Calculated properties

PET-MAD, on a structure that it relaxed and DFT didn't predicts that the (001) surface of Pt2Ag3Au4 in C2/m has an adsorption energy of O by a learned potential, which relaxed the structure of 2.43 eV, an adsorption energy of OOH by a learned potential, which relaxed the structure of 4.20 eV and an adsorption energy of O less that of OOH by a learned potential, which relaxed the structure of -1.77 eV. PET-MAD, on a structure that it relaxed and DFT didn't gives the In$_2$Rh(001) surface in #70 an adsorption energy of O by a learned potential, which relaxed the structure of 0.32 eV, an adsorption energy of CO by a learned potential, which relaxed the structure of -1.76 eV and an adsorption energy of O less that of CO by a learned potential, which relaxed the structure of 2.08 eV. PET-MAD, on a structure that it relaxed and DFT didn't predicts that the NiAs-type SnPt(10$\bar{1}$0) surface in #194 has an adsorption energy of O by a learned potential, which relaxed the structure of 1.66 eV, an adsorption energy of CO by a learned potential, which relaxed the structure of -0.70 eV and an adsorption energy of O less that of CO by a learned potential, which relaxed the structure of 2.36 eV. PET-MAD, on a structure that it relaxed and DFT didn't predicts that the MoAs(10$\bar{1}$1) surface in #187 has an adsorption energy of O by a learned potential, which relaxed the structure of -1.02 eV. PET-MAD, on a structure that it relaxed and DFT didn't predicts that the Ag$_7$Pd$_2$(2$\bar{1}$$\bar{1}$1) surface in #162 has an adsorption energy of O by a learned potential, which relaxed the structure of 1.42 eV, an adsorption energy of OOH by a learned potential, which relaxed the structure of 3.63 eV and an adsorption energy of O less that of OOH by a learned potential, which relaxed the structure of -2.20 eV. PET-MAD, on a structure that it relaxed and DFT didn't gives the Rh$_2$ZrTe(001) surface in #129 an adsorption energy of O by a learned potential, which relaxed the structure of 0.38 eV, an adsorption energy of OH by a learned potential, which relaxed the structure of 0.70 eV and an adsorption energy of O less that of OH by a learned potential, which relaxed the structure of -0.32 eV.